a free-standing (010) film of 4 cation layers cut from non-polar orthorhombic (Pbcn) HfO2, indexed on a 4.9 × 5.7 × 5.2 Å cell, bare by one-shot HSE06 on r²SCAN+rVV10 orbitals and geometries (remark: not checked against measurements) => γ_surf (mean of both faces) 1.41 J m-2, ΔE vs. bulk monoclinic (P21/c) 628.1 meV per cation, parent bulk phase energy with the monoclinic (P21/c) bulk set to zero 65.4 meV per cation